DFT results

When the aqueous cleavage of the Si-O bond of Si(OH)3-OPO(OH)2 (a cluster model of phosphosilicate glass) by HO2⁻ (keeping its O-O bond) (3 further explicit waters, etchant at 1 mol/L, associative path) is calculated with LC-ωPBE-D3(BJ)/SMD//B3LYP-D4 (remark: this method missed its lab check), the ΔG<sub>RC</sub> relative to isolated reactants (T = 25 °C) is -90.8 kJ mol⁻¹, the free energy of activation from the separated reactants to the first transition state at 25 °C (Si–O bond formation with 2 hydrogen transfers) is -29.8 kJ mol⁻¹, the ΔG of the adduct intermediate with respect to the separate reactants at 25 °C is -51.5 kJ mol⁻¹, the ΔG(isolated reactants → transition state 2) for cleavage of the Si–O bond at 25 °C is -38.1 kJ mol⁻¹ and the relative Gibbs energy of the post-reaction complex (25 °C, separated reactants as zero) is -68.5 kJ mol⁻¹.

We ran ωB97M-V/SMD//B3LYP-D4 on the aqueous oxidation of the Si-H bond of Si(SiH3)2F-H (a cluster model of silicon) by H2O2 with HCl (3 further explicit waters, etchant at 1 mol/L, its parts already together, multistep oxidation) (remark: this method missed its lab check) and found that its ΔG<sub>RC</sub> relative to isolated reactants (T = 25 °C) is 10.2 kJ mol⁻¹, its ΔG of the adduct intermediate with respect to the separate reactants at 25 °C is 66.3 kJ mol⁻¹, its ΔG(isolated reactants → TS2) at 25 °C (H-O forms while Si-H and O-O break in TS2) is 114.8 kJ mol⁻¹ and its relative Gibbs energy of the post-reaction complex (25 °C, separated reactants as zero) is -429.0 kJ mol⁻¹.

We ran ωB97M-V/SMD//B3LYP-D4 on the aqueous cleavage of the Si-O bond of Si(OH)F2-OSiH3 (a cluster model of SiO2) by H3PO4 (6 further explicit waters, etchant at 1 mol/L, associative path) (remark: this method missed its lab check) and found that its ΔG<sub>RC</sub> relative to isolated reactants (T = 25 °C) is 15.8 kJ mol⁻¹, its ΔG<sub>TS1</sub> relative to the sum of the isolated reactants (Si–O bond making, T = 25 °C) is 26.6 kJ mol⁻¹, its ΔG for forming the first intermediate, an adduct, from the separate reactants at 25 °C is 22.5 kJ mol⁻¹, its relative Gibbs energy of the adduct INT2 (25 °C, separated reactants as zero) is 57.3 kJ mol⁻¹ and its relative Gibbs energy of the post-reaction complex (25 °C, separated reactants as zero) is 36.5 kJ mol⁻¹.

We ran ωB97M-V/SMD//B3LYP-D4 on Si nitride Si-N bond cleavage by H<sub>2</sub>F<sub>3</sub>⁻ (Si(NHSiH<sub>3</sub>)F<sub>2</sub>-NHSiH<sub>3</sub> cluster, aqueous phase) (3 further explicit waters, etchant at 1 mol/L, associative path) (remark: this method missed its lab check) and found that its ΔG<sub>RC</sub> relative to isolated reactants (T = 25 °C) is 27.0 kJ mol⁻¹, its G(TS1) − G(separated reactants) for Si–F bond formation with H transfer at 25 °C is 41.1 kJ mol⁻¹, its ΔG for forming the first intermediate, an adduct, from the separate reactants at 25 °C is 3.3 kJ mol⁻¹, its Gibbs free energy change from the isolated reactants to the second transition state (involving 2 H transfers) at 25 °C is 8.4 kJ mol⁻¹, its relative Gibbs energy of the adduct INT2 (25 °C, separated reactants as zero) is -10.5 kJ mol⁻¹ and its G<sub>rel</sub> of TS3 (Si–F formation + H transfer, 25 °C, zero at isolated reactants) is 3.0 kJ mol⁻¹.

We ran ωB97M-V/SMD//B3LYP-D4 on the aqueous cleavage of the Hf-N bond of Hf(OH)3-NH2 (a cluster model of the oxidised surface of a nitride of Hf) by HF (3 further explicit waters, etchant at 1 mol/L, a path on which the metal first binds the new group) (remark: this method missed its lab check; includes the metal's uptake of water; the metal may hold too few waters) and found that its ΔG<sub>RC</sub> relative to isolated reactants (T = 25 °C) is -127.6 kJ mol⁻¹, its ΔG<sub>TS1</sub> relative to the sum of the isolated reactants (Hf–F bond making, T = 25 °C) is -88.4 kJ mol⁻¹, its G<sub>rel</sub> of the intermediate after coordination of a new non-water ligand to the metal and before bond cleavage (25 °C, reference: separated reactants) is -167.2 kJ mol⁻¹, its ΔG(isolated reactants → transition state 2) for cleavage of the Hf–N bond at 25 °C is -116.8 kJ mol⁻¹ and its relative Gibbs energy of the post-reaction complex (25 °C, separated reactants as zero) is -158.9 kJ mol⁻¹.

When the aqueous-phase oxidation of SiF<sub>3</sub>-SiH<sub>2</sub>SiH<sub>3</sub> (a model cluster for silicon) by HO<sub>2</sub>⁻ at the Si-Si bond (3 further explicit waters, etchant at 1 mol/L, multistep oxidation) is calculated with ωB97M-V/C-PCM//B3LYP-D4 (remark: this method missed its lab check), the ΔG<sub>RC</sub> relative to isolated reactants (T = 25 °C) is 18.6 kJ mol⁻¹, the ΔG for forming the first intermediate, an adduct, from the separate reactants at 25 °C is -72.9 kJ mol⁻¹, the ΔG(isolated reactants → TS2) at 25 °C (Si-O formation and 3 H transfers in TS2) is -3.9 kJ mol⁻¹, the relative Gibbs energy of the adduct INT2 (25 °C, separated reactants as zero) is -43.7 kJ mol⁻¹, the ΔG‡ for Si-O bond cleavage via TS3 measured from the separated reactants at 25 °C is -44.4 kJ mol⁻¹ and the G(INT3, adduct) − G(separated reactants) at 25 °C is -66.7 kJ mol⁻¹.

We ran r2SCAN-D4/SMD//B3LYP-D4 on OH⁻-mediated Zn–S bond scission in the ZnS model cluster Zn(OH)(H<sub>2</sub>O)<sub>2</sub>-SH in water (3 further explicit waters, etchant at 1 mol/L, hydrolysis) (remark: this method missed its lab check; includes the metal's uptake of water; the metal may hold too few waters) and found that its ΔG<sub>RC</sub> relative to isolated reactants (T = 25 °C) is -39.0 kJ mol⁻¹, its free-energy barrier from the separated reactants for Zn–O bond formation and Zn–S bond cleavage at 25 °C is 22.1 kJ mol⁻¹ and its relative Gibbs energy of the post-reaction complex (25 °C, separated reactants as zero) is 8.2 kJ mol⁻¹.

We ran r2SCAN-D4/SMD//B3LYP-D4 on the wet-etch reaction in which aqueous OH⁻ breaks the Ge-Ge bond of germanium modeled as a Ge(GeH<sub>3</sub>)(OH)<sub>2</sub>-GeH<sub>3</sub> cluster (1 further explicit water, etchant at 1 mol/L, associative path) (remark: this method missed its lab check; with so few waters the separated reactants lie too high, so the etchant seems too reactive) and found that its ΔG<sub>RC</sub> relative to isolated reactants (T = 25 °C) is -18.4 kJ mol⁻¹, its G(TS1) − G(separated reactants) for Ge–O bond formation with H transfer at 25 °C is 7.8 kJ mol⁻¹, its ΔG for forming the first intermediate, an adduct, from the separate reactants at 25 °C is 3.1 kJ mol⁻¹, its ΔG‡ of TS2 (Ge–Ge scission, 25 °C) measured from the separated reactants is 23.9 kJ mol⁻¹, its Gibbs free energy change at 25 °C from the separated reactants to the second intermediate, with the bond broken and a new group bonded to the central atom is 16.1 kJ mol⁻¹ and its Gibbs free energy of TS3 (H transfer) relative to the separated reactants at 25 °C is 32.2 kJ mol⁻¹.

We ran PBE0-D3(BJ)/SMD//B3LYP-D4 on the aqueous cleavage of the Ge-H bond of GeH2(SiH3)-H (a cluster model of SiGe) by water (helped by NH3) (3 further explicit waters, etchant at 1 mol/L, direct path with no adduct) (remark: this method missed its lab check) and found that its ΔG<sub>RC</sub> relative to isolated reactants (T = 25 °C) is 28.4 kJ mol⁻¹, its Gibbs free energy of activation for Ge–O bond formation, Ge–H bond cleavage and 2 H transfers at 25 °C relative to the separated reactants is 136.2 kJ mol⁻¹ and its relative Gibbs energy of the post-reaction complex (25 °C, separated reactants as zero) is 32.0 kJ mol⁻¹.

When In–P oxidation by H<sub>2</sub>O<sub>2</sub>(aq) in InP modeled as the In(OH)<sub>2</sub>(H<sub>2</sub>O)-PH<sub>2</sub> cluster (2 further explicit waters, etchant at 1 mol/L, multistep oxidation) is calculated with r2SCAN-D4/SMD//B3LYP-D4 (remark: this method missed its lab check; includes the metal's uptake of water; the metal may hold too few waters), the ΔG<sub>RC</sub> relative to isolated reactants (T = 25 °C) is -23.4 kJ mol⁻¹, the Gibbs energy of the first transition state relative to the separated reactants (P-O forms, O-O breaks and H transfer, 25 °C) is 49.1 kJ/mol, the relative free energy of intermediate 1 from the separated reactants, post oxidant splitting, bond intact and no new group except water on the metal, 25 °C is -329.9 kJ mol⁻¹, the Gibbs energy of the second intermediate relative to the separated reactants (with the bond whole and a new group other than water on the metal after the oxidant has split, 25 °C) is -337.4 kJ/mol, the relative free energy of TS3 (2 H transfers, 25 °C, isolated reactants = 0) is -321.8 kJ mol⁻¹ and the Gibbs energy of the third intermediate relative to the separated reactants (with the bond whole and a new group other than water on the metal after the oxidant has split, 25 °C) is -334.7 kJ/mol.

When the aqueous cleavage of the Si-N bond of Si(OPO(OH)2)(OH)2-NHSiH3 (a cluster model of nitride in phosphoric acid) by water (helped by NH3) (3 further explicit waters, etchant at 1 mol/L, associative path) is calculated with r2SCAN-D4/SMD//B3LYP-D4 (remark: this method missed its lab check), the ΔG<sub>RC</sub> relative to isolated reactants (T = 25 °C) is -68.9 kJ mol⁻¹, the G(TS1) − G(separated reactants) for Si–O bond formation with H transfer at 25 °C is -15.1 kJ mol⁻¹, the ΔG of the adduct intermediate with respect to the separate reactants at 25 °C is -58.1 kJ mol⁻¹, the ΔG(isolated reactants → transition state 2) for cleavage of the Si–N bond at 25 °C is -53.2 kJ mol⁻¹ and the relative Gibbs energy of the post-reaction complex (25 °C, separated reactants as zero) is -99.4 kJ mol⁻¹.

When the aqueous cleavage of the Ti-O bond of Ti(OH)3-OTi(OH)3 (a cluster model of TiO2) by F⁻ (6 further explicit waters, etchant at 1 mol/L, a path on which the metal first binds the new group) is calculated with PBE0-D3(BJ)/SMD//B3LYP-D4 (remark: this method missed its lab check; includes the metal's uptake of water; the metal may hold too few waters; forms with a further bridge, which can be much lower, were left out), the ΔG<sub>RC</sub> relative to isolated reactants (T = 25 °C) is 10.4 kJ mol⁻¹, the ΔG<sub>TS1</sub> relative to the sum of the isolated reactants (Ti–F bond making, T = 25 °C) is 11.2 kJ mol⁻¹, the G<sub>rel</sub> of the intermediate after coordination of a new non-water ligand to the metal and before bond cleavage (25 °C, reference: separated reactants) is -28.5 kJ mol⁻¹, the ΔG(isolated reactants → transition state 2) for cleavage of the Ti–O bond at 25 °C is 23.2 kJ mol⁻¹ and the relative Gibbs energy of the post-reaction complex (25 °C, separated reactants as zero) is 12.9 kJ mol⁻¹.

When water-induced Si–N bond scission in aqueous SiF<sub>3</sub>-N(CH<sub>3</sub>)SiH<sub>3</sub> (a molecular model of SiCN) (3 further explicit waters, in pure water, associative path) is calculated with LC-ωPBE-D3(BJ)/SMD//B3LYP-D4 (remark: this method missed its lab check), the ΔG<sub>RC</sub> relative to isolated reactants (T = 25 °C) is 25.1 kJ mol⁻¹, the ΔG<sub>TS1</sub> relative to the sum of the isolated reactants (Si–O bond making, T = 25 °C) is 41.1 kJ mol⁻¹, the ΔG for forming the first intermediate, an adduct, from the separate reactants at 25 °C is 10.7 kJ mol⁻¹, the ΔG‡(TS2, H transfer) measured from the separated reactants at 25 °C is 39.0 kJ mol⁻¹, the relative Gibbs energy of the adduct INT2 (25 °C, separated reactants as zero) is -25.7 kJ mol⁻¹ and the relative Gibbs energy of the post-reaction complex (25 °C, separated reactants as zero) is -65.1 kJ mol⁻¹.

When Si-H scission in the SiGe cluster model SiH(GeH<sub>3</sub>)<sub>2</sub>-H by HF in the presence of H<sub>3</sub>O⁺ in water (3 further explicit waters, etchant at 1 mol/L, its parts already together, direct path with no adduct) is calculated with LC-ωPBE-D3(BJ)/SMD//B3LYP-D4 (remark: this method missed its lab check), the ΔG<sub>RC</sub> relative to isolated reactants (T = 25 °C) is 27.2 kJ mol⁻¹, the Gibbs free energy of activation for Si–F bond formation, Si–H bond cleavage and 3 H transfers at 25 °C relative to the separated reactants is 102.7 kJ mol⁻¹ and the relative Gibbs energy of the post-reaction complex (25 °C, separated reactants as zero) is -28.5 kJ mol⁻¹.

We ran ωB97M-V/SMD//B3LYP-D4 on V–O bond cleavage in VO(OH)<sub>2</sub>-OVO(OH)<sub>2</sub> (a cluster model of V<sub>2</sub>O<sub>5</sub>) by F⁻ in aqueous solution (3 further explicit waters, etchant at 1 mol/L, a path on which the metal first binds the new group) (remark: this method missed its lab check; a structure keeps a stray imaginary mode; includes the metal's uptake of water; the metal may hold too few waters; forms with a further bridge, which can be much lower, were left out) and found that its ΔG<sub>RC</sub> relative to isolated reactants (T = 25 °C) is 1.5 kJ mol⁻¹.

When the aqueous cleavage of the Si-C bond of SiH-CH2 at a corner of the cage Si4(CH2)6, whose other corners bear H (a cluster model of SiC) by HF (3 further explicit waters, etchant at 1 mol/L, direct path with no adduct) is calculated with PBE0-D3(BJ)/SMD//B3LYP-D4 (remark: this method missed its lab check), the ΔG<sub>RC</sub> relative to isolated reactants (T = 25 °C) is 25.2 kJ mol⁻¹, the first-TS Gibbs energy measured from the separated reactants, 2 H transfers, 25 °C is 176.9 kJ mol⁻¹, the ΔG of the pre-cleavage intermediate measured from the separated reactants at 25 °C is 176.6 kJ mol⁻¹, the Gibbs energy of the second transition state relative to the separated reactants (Si-F forms and Si-C breaks, 25 °C) is 194.1 kJ/mol and the relative Gibbs energy of the post-reaction complex (25 °C, separated reactants as zero) is -54.7 kJ mol⁻¹.